Calculated properties

With r2SCAN, we obtain for the Ti-Ta-W-Rh compound TiTaWRh (space group F-43m) an energy of formation of -0.39 eV per atom.
With r2SCAN+rVV10, we obtain for the cesium barium thorium sulfide Cs2BaThS4 (space group P2/m) an energy of formation of -2.07 eV per atom.
Calculations on NdCr2Si2 (space group I4/mmm) with r2SCAN yield an energy of formation of -0.55 eV per atom.
Calculations on ordered K1.5Na0.5RuO4 (space group C2/c) with r2SCAN yield an energy of formation of -1.48 eV per atom.
With r2SCAN, we obtain for Sc8CO3N4 (space group R-3m) an energy of formation of -2.49 eV per atom.
Calculations on TlMgGaF6 (space group Imma) with r2SCAN yield an energy of formation of -3.04 eV per atom.
Experiment gives LuF3 (orthorhombic, Pnma) a formation enthalpy of -1701 kJ/mol. With r2SCAN, we obtain for lutetium fluoride (space group Pm-3m) an energy of formation of -4.31 eV per atom.
With r2SCAN+rVV10, we obtain for W2MoTe2Se2S2 (space group P3m1) an energy of formation of -0.54 eV per atom.
Calculations on Zr3SeCl7 (space group P3m1) with r2SCAN+rVV10 yield an energy of formation of -2.04 eV per atom.
With r2SCAN+rVV10, we obtain for Hf2PS2 (space group R-3m) an energy of formation of -1.63 eV per atom.
With r2SCAN+U+rVV10, we obtain for the manganese gold bromide MnAuBr6 (space group C2/m) an energy of formation of -0.49 eV per atom.
Calculations on the silver zinc plutonium oxide AgZn2PuO6 (space group P1) with r2SCAN+U yield an energy of formation of -1.68 eV per atom.
With r2SCAN, we obtain for zirconium nitride fluoride (space group R-3m) an energy of formation of -2.80 eV per atom.
Calculations on Rb2Ce2Fe4O9 (space group Cmmm) with r2SCAN+U yield an energy of formation of -2.28 eV per atom.
Calculations on Sr7Pd4O15 (space group Pc) with r2SCAN yield an energy of formation of -1.99 eV per atom.
With r2SCAN, we obtain for Ba8Sr3 (space group C2/m) an energy of formation of -0.03 eV per atom.
Calculations on the strontium platinum germanide SrPt3Ge (space group Cmcm) with r2SCAN yield an energy of formation of -0.82 eV per atom.
With r2SCAN, we obtain for the copper magnesium oxide Cu2MgO4 (space group Pbcm) an energy of formation of -1.28 eV per atom.
Calculations on the Ba-Cu-Ga compound Ba3Cu2Ga3 (space group C2/m) with r2SCAN yield an energy of formation of -0.31 eV per atom.
With r2SCAN, we obtain for the calcium nickel tin germanide Ca2Ni3SnGe (space group Pmma) an energy of formation of -0.46 eV per atom.
Calculations on Pd4Pt3Ga (space group C2/m) with r2SCAN yield an energy of formation of -0.21 eV per atom.
Calculations on the Zr-Mn-Rh compound Zr2MnRh (space group P4/mmm) with r2SCAN yield an energy of formation of -0.44 eV per atom.
Calculations on the niobium nickel germanide NbNi15Ge4 (space group P4/mmm) with r2SCAN yield an energy of formation of -0.25 eV per atom.
Calculations on the Fe-Pd-Pt compound Fe3Pd3Pt2 (space group Cmmm) with r2SCAN yield an energy of formation of -0.22 eV per atom.
With r2SCAN, we obtain for the calcium rhodium silicide Ca2Rh3Si (space group P63/mmc) an energy of formation of -0.67 eV per atom.
With r2SCAN, we obtain for the Mg-Cu-Ga compound Mg3CuGa3 (space group C2/m) an energy of formation of -0.17 eV per atom.
Calculations on BaZnAs2O7 (space group P21/c) with r2SCAN yield an energy of formation of -1.90 eV per atom.
With r2SCAN+rVV10, we obtain for the potassium barium cerium bromide K2BaCeBr8 (space group Pmmm) an energy of formation of -1.99 eV per atom.
Experiment gives Ca3B2N4 (phase not stated) a formation enthalpy of -1062.1 kJ/mol, or -1.2231 eV/atom (298 K, oxide melt solution calorimetry). Calculations on Ca3B2N4 (space group Cmce) with r2SCAN yield an energy of formation of -1.36 eV per atom.
With r2SCAN, we obtain for α-LiBi an energy of formation of -0.41 eV per atom.
Calculations on LaCm(PO4)2 (space group I-4m2) with r2SCAN yield an energy of formation of -3.20 eV per atom.
Calculations on Y3CuGa3 (space group C2/m) with r2SCAN yield an energy of formation of -0.67 eV per atom.